First-principles data

| Crystal | Case | Functional | Remark | Result |
|---|---|---|---|---|
| clean (1-102) facet of α-phase Al2O3 | ordered monolayer of C6H6O (R-OH → RO* + H*, R = phenyl, H* on a surface anion), molecules packed at 4.11 per nm², 2 to a cell | rev-vdW-DF2 | this kind of calculation missed its lab check; such changes were mostly too negative | change in work function on coating (the step in the vacuum level, with no band bending) -0.21 eV |
| In diffusion along the (10-11)[1-210] symmetric tilt grain boundary in hcp Ru | - | GGA-PBEsol | the same calculation in r2SCAN missed its lab check | segregation energy from its most stable site in bulk Ru (negative if bound) -0.35 eV |